BLYP gives Co2RhNi3Mg6 (Immm) a volume of 14.6 Å³/atom.

hybrid DFT (HSE06) gives Al4InNAs4 (Imm2) a calculated band gap of 0.95 eV.

TM predicts that tetragonal MgGa2SnAs4 (No. 121) has an electron effective mass of 0.06 m_e.

DFT (r2SCAN) predicts that In5As3SO2 (Pmm2) (remark: without LO-TO splitting) has a highest zone-center phonon of 509 cm-1.

hybrid DFT (HSE06) gives tetragonal LaCuAu2 (No. 139) a volume of 21.8 Å³/atom.

MS-B86bl predicts that tetragonal AgZr3 (No. 139) has a density of states within about 0.2 eV of the Fermi level of 1.184 states/eV per atom and a mean Fermi velocity of 2.822 10⁵ m/s.

GFN1-xTB (tight binding) gives orthorhombic SnGe5C2 (No. 35) (at 6 GPa) (remark: doubtful: it relaxed to a cell whose proportions differ from the given one's by over 8%) a lowest optical phonon at the zone centre (negative if imaginary) of 44.26 cm⁻¹.

DFT (r2SCAN) predicts that tetragonal LaSb2O4I (No. 123) has a hole mass (harmonic mean over directions) of 0.593 m_e.

r2SCAN+SOC gives orthorhombic TaNbRu3 (No. 63) a density of states within about 0.2 eV of the Fermi level of 0.607 states/eV per atom.

DFT-PBEsol predicts that In2GaN3 (P-3m1) (at 5 GPa) has a volume of 11.2 Å³/atom.

DFT-PBEsol predicts that tetragonal CdYSn2 (No. 123) has a bulk modulus of 67 GPa.

r2SCAN+rVV10 gives Fr2NaTl3Cl6 (Amm2) a formation energy of -1.61 eV/atom.